{"compound": "RuCl2(CO)2 on Ru(0001) with 5.9 preadsorbed Cl atoms per nm²", "system": "periodic surface cell of 1.02 square nanometres", "method": "rev-vdW-DF2", "adsorbate net charge from Bader charge analysis [e]": -0.57, "adsorbate-induced work function change [eV]": 0.40, "highest unscaled harmonic adsorbate frequency ω_max [cm-1]": 1995}